{"compound": "Pb4Sn2TaAsO13", "space_group": "C2, No. 5", "system": "temperature: 300", "method": "DFT-r2SCAN", "r2SCAN-BTE phonon thermal conductivity at 300 K, maximised over all directions [W m-1 K-1]": 1.01, "isotropic average of the lattice thermal conductivity tensor at 300 K without isotopic disorder (phonon Boltzmann equation, r2SCAN meta-GGA) [W m-1 K-1]": 0.96, "proportion of heat-carrying phonon scattering due to four-phonon interactions in an r2SCAN BTE calculation at 300 K [%]": 18.5, "mean free path above which phonons carry half of the heat at 300 K (Boltzmann transport, r²SCAN) [nm]": 1.0, "BTE-calculated LTC along the a axis at 300 K using r2SCAN [W m-1 K-1]": 0.99, "κ_lat,b (300 K, BTE, r2SCAN) [W m-1 K-1]": 0.90}
{"compound": "FeCoNi2", "space_group": "I4/mmm, No. 139", "system": "(001) surface plane", "method": "DFT-r2SCAN", "E_surf [J m-2]": 2.6}